Computed values

crystal & symmetry & system & functional & remark & density of states within about 0.2 eV of the Fermi energy [states/eV per atom] \\
\hline
BaPdSn & No. 194 & in the unit cell of BaCuSn & hybrid DFT (HSE06) & - & 0.894 \\
Sc$_{4}$Se$_{3}$S & No. 221 & - & DFT (PBEsol) & doubtful: the k-mesh, or the interpolation on it, may be too coarse & 0.558 \\
Zr2MoCN & C2 & - & r2SCAN+SOC & - & 0.357 \\
NbIrP & No. 189 & - & vdW-DF3-opt1 & - & 0.710 \\